crystal, space group, case, method, result
MnAl2, Cmcm, "(131) surface, ending in MnAl2 over MnAl2", DFT (r2SCAN), sphere-integrated magnetisation of the outermost manganese atoms 3.52 μ_B
AuCoSr2N, "P4/mmm, tetragonal", "(110) surface plane, terminated by half a plane of Sr over CoAuN", DFT (r2SCAN), sphere-integrated magnetisation of the outermost cobalt atoms 1.41 μ_B
VY2O5, "C2/c, monoclinic", "(20-1) surface plane, terminated by O over O", r2SCAN+U, sphere-integrated magnetisation of the outermost vanadium atoms 0.69 μ_B
ThBi, Pm-3m, "(100) surface, ending in half a plane of Th over Bi", r2SCAN+rVV10, sphere-integrated magnetisation of the outermost thorium atoms 0.38 μ_B
calcite-type CrBO3, -, "(10-14) surface plane, terminated by O over CrBO", r2SCAN+U, sphere-integrated magnetisation of the outermost chromium atoms 2.40 μ_B
VS, "P63/mmc, hexagonal", "(21-30) surface plane, terminated by S over 2 V, S and S", DFT (r2SCAN), sphere-integrated magnetisation of the outermost vanadium atoms 2.03 μ_B
Fe6ScGe4, "R-3m, rhombohedral", "(10-11) surface plane, terminated by half a plane of Sc over FeGe", DFT (r2SCAN), sphere-integrated magnetisation of the outermost iron atoms 2.90 μ_B
Mo2KO2Cl7, "C2/c, monoclinic", "(010) surface plane, terminated by KCl3 over 2 Cl and O2Cl2", r2SCAN+U+rVV10, sphere-integrated magnetisation of the outermost molybdenum atoms 0.40 μ_B